Calculations on gaseous MoCl4(OH)⁺ (cation of: tetrachloro(hydroxo)molybdenum) with ωB97M-V//ωB97X-D3(BJ) yield a ground-state spin multiplicity (2S + 1) of 1.

With B2GP-PLYP-D3(BJ)//ωB97X-D3(BJ), we obtain for the gas-phase dissociative electron attachment e⁻ + Cu(nacnac)(NH3) → Cu(NH3) + nacnac⁻ (nacnac: N,N'-dimethyl-2,4-pentanediiminato) (remark: not checked against measurements) a 0 K thermochemical threshold energy of 2.20 eV.